Calculated properties

| Compound | Space group | System | Theory | Result |
|---|---|---|---|---|
| hexagonal dinickel germanide | P63/mmc | - | revTPSS | electronic DOS in a window of about ±0.2 eV centered on the Fermi energy 0.580 states/eV per atom |
| InGaNAs | R3m | +2% biaxial strain in the (11-20) plane | revPBE | electronic DOS in a window of about ±0.2 eV centered on the Fermi energy 0.302 states/eV per atom; mean in-plane stress (negative in compression) 1.618 GPa |
| 4H-gold | P63/mmc | - | r²SCAN | electronic DOS in a window of about ±0.2 eV centered on the Fermi energy 0.276 states/eV per atom |
| tetragonal sodium | I4/mmm | - | AM05+SOC | electronic DOS in a window of about ±0.2 eV centered on the Fermi energy 0.459 states/eV per atom; average band velocity magnitude at E_F 10.61 10⁵ m/s |